Calculated properties

Hf2TiInN [P4/mmm, No. 123], V_Ti^0 defect, relative to the pure elements, supercell of 30 atoms by PBEsol → E_form 1.95 eV